Q: What does PBEsol0 give for ZrPt₂S₄Se₂ (space group P3m1)?
A: The calculated bandgap is 1.43 eV.

Q: What does PET-OMat-S (machine-learned potential) give for Ba₃Sr₅Mg (space group Imm2) (-0.75% biaxial strain parallel to (010))?
A: The elastic strain energy is 0.334 meV/atom and the average of the two in-plane principal stresses (tension taken as positive) is -0.137 GPa.